am-InGaZnO4, Zn atom (bonded to 4 O; 3.97 Å from the defect) at an O vacancy (charge +2; the missing O was bonded to 2 In and 1 Zn; nearest metals In at 2.2 Å, Ga at 2.4 Å, Zn at 2.7 Å, Ga at 3.0 Å and In at 3.0 Å) by r2SCAN (remark: such values missed their lab check; a learned potential made the glass) => quadrupole coupling C_Q of ⁶⁷Zn 25.8 MHz, field-gradient asymmetry η 0.24